DFT results

With PBE+U, we obtain for a (010)-oriented surface of LiCo2GaO4 (space group No. 12) (5.7 Å thin film) a N(E) within ~0.2 eV of EF of 0.501 states/eV per atom.